Computed values

Cr1 Ta4 W3 (No. 123) | r2SCAN meta-GGA | plasma frequency 6.61 eV | rms Fermi velocity 6.08 ×10⁵ m/s | resistivity times mean free path 7.57 ×10⁻¹⁶ Ω m² | lowest plasma frequency 5.60 eV | highest plasma frequency 7.06 eV | resistivity times mean free path along best axis 6.52 ×10⁻¹⁶ Ω m²
Co1 Mg1 Sb1 (No. 166) | r2SCAN meta-GGA | plasma frequency 2.80 eV | rms Fermi velocity 3.42 ×10⁵ m/s | resistivity times mean free path 23.4 ×10⁻¹⁶ Ω m² | lowest plasma frequency 2.76 eV | highest plasma frequency 2.87 eV | resistivity times mean free path along best axis 22.5 ×10⁻¹⁶ Ω m²
As1 P2 Pd7 (No. 139) | r2SCAN meta-GGA | plasma frequency 3.70 eV | rms Fermi velocity 3.93 ×10⁵ m/s | resistivity times mean free path 17.0 ×10⁻¹⁶ Ω m² | lowest plasma frequency 1.54 eV | highest plasma frequency 4.40 eV | resistivity times mean free path along best axis 12.1 ×10⁻¹⁶ Ω m²
Au1 Fe1 Pd1 Pt1 (No. 99) | r2SCAN meta-GGA | plasma frequency 6.08 eV | rms Fermi velocity 6.73 ×10⁵ m/s | resistivity times mean free path 11.0 ×10⁻¹⁶ Ω m² | lowest plasma frequency 5.98 eV | highest plasma frequency 6.13 eV | resistivity times mean free path along best axis 10.7 ×10⁻¹⁶ Ω m²
Ni1 Y4 Zn1 (No. 216) | r2SCAN meta-GGA | plasma frequency 1.71 eV | rms Fermi velocity 1.77 ×10⁵ m/s | resistivity times mean free path 34.0 ×10⁻¹⁶ Ω m²
Hf2Ni2Pt (P4/mbm) | r2SCAN meta-GGA | plasma frequency 4.25 eV | rms Fermi velocity 3.88 ×10⁵ m/s | resistivity times mean free path 11.3 ×10⁻¹⁶ Ω m² | lowest plasma frequency 3.49 eV | highest plasma frequency 5.46 eV | resistivity times mean free path along best axis 7.59 ×10⁻¹⁶ Ω m²
Ag1 As1 (No. 19) | r2SCAN meta-GGA | plasma frequency 0.84 eV | rms Fermi velocity 3.07 ×10⁵ m/s | resistivity times mean free path 244 ×10⁻¹⁶ Ω m² | lowest plasma frequency 0.59 eV | highest plasma frequency 1.00 eV | resistivity times mean free path along best axis 169 ×10⁻¹⁶ Ω m²
Fr3 Se2 Te2 (No. 2) | r2SCAN+rVV10 | plasma frequency 2.03 eV | rms Fermi velocity 3.23 ×10⁵ m/s | resistivity times mean free path 55.1 ×10⁻¹⁶ Ω m² | lowest plasma frequency 0.38 eV | highest plasma frequency 3.46 eV | resistivity times mean free path along best axis 20.5 ×10⁻¹⁶ Ω m²
Cr1 N1 Ti1 (No. 129) | r2SCAN meta-GGA | plasma frequency 4.25 eV | rms Fermi velocity 5.63 ×10⁵ m/s | resistivity times mean free path 16.2 ×10⁻¹⁶ Ω m² | lowest plasma frequency 0.81 eV | highest plasma frequency 5.17 eV | resistivity times mean free path along best axis 10.9 ×10⁻¹⁶ Ω m²
La3Ni8Sn (R3m) | r2SCAN meta-GGA | plasma frequency 2.13 eV | rms Fermi velocity 1.95 ×10⁵ m/s | resistivity times mean free path 22.4 ×10⁻¹⁶ Ω m² | lowest plasma frequency 1.77 eV | highest plasma frequency 2.29 eV | resistivity times mean free path along best axis 19.8 ×10⁻¹⁶ Ω m²
ScAu2In2 (Pmmn) | r2SCAN meta-GGA | plasma frequency 4.17 eV | rms Fermi velocity 7.69 ×10⁵ m/s | resistivity times mean free path 23.4 ×10⁻¹⁶ Ω m² | lowest plasma frequency 2.02 eV | highest plasma frequency 5.19 eV | resistivity times mean free path along best axis 15.5 ×10⁻¹⁶ Ω m²
Bi1 C4 Ti6 (No. 63) | r2SCAN meta-GGA | plasma frequency 2.59 eV | rms Fermi velocity 3.29 ×10⁵ m/s | resistivity times mean free path 25.5 ×10⁻¹⁶ Ω m² | lowest plasma frequency 2.01 eV | highest plasma frequency 3.30 eV | resistivity times mean free path along best axis 15.7 ×10⁻¹⁶ Ω m²
Au1 Nb3 V8 (No. 156) | r2SCAN meta-GGA | plasma frequency 2.62 eV | rms Fermi velocity 1.93 ×10⁵ m/s | resistivity times mean free path 15.3 ×10⁻¹⁶ Ω m² | lowest plasma frequency 1.70 eV | highest plasma frequency 2.97 eV | resistivity times mean free path along best axis 12.2 ×10⁻¹⁶ Ω m²
As1 Mn1 Ti1 (No. 189) | r2SCAN meta-GGA | plasma frequency 2.39 eV | rms Fermi velocity 2.54 ×10⁵ m/s | resistivity times mean free path 23.3 ×10⁻¹⁶ Ω m² | lowest plasma frequency 2.36 eV | highest plasma frequency 2.44 eV | resistivity times mean free path along best axis 21.7 ×10⁻¹⁶ Ω m²
Pt1 Rh3 Sc4 (No. 166) | r2SCAN meta-GGA | plasma frequency 5.34 eV | rms Fermi velocity 5.79 ×10⁵ m/s | resistivity times mean free path 10.9 ×10⁻¹⁶ Ω m² | lowest plasma frequency 5.31 eV | highest plasma frequency 5.36 eV | resistivity times mean free path along best axis 10.9 ×10⁻¹⁶ Ω m²
Cu2 Ni3 Se8 (No. 12) | r2SCAN meta-GGA | plasma frequency 2.86 eV | rms Fermi velocity 3.80 ×10⁵ m/s | resistivity times mean free path 24.9 ×10⁻¹⁶ Ω m² | lowest plasma frequency 2.29 eV | highest plasma frequency 3.33 eV | resistivity times mean free path along best axis 20.2 ×10⁻¹⁶ Ω m²